- homogeneous gas reaction MoO₂Br₂ + H₂ → Mo(OH)₂Br₂ (addition route): r2SCAN-D4//ωB97X-D3(BJ) (remark: not checked against measurements) enthalpy change of the reaction at 298 K 51.2 kJ mol⁻¹
- the gas-phase reaction InCl3 + HF → InFCl2 + HCl: CCSD(T)//PBE0-D3(BJ) (remark: not checked against measurements) reaction enthalpy ΔH_r at T = 298 K 57.4 kJ mol⁻¹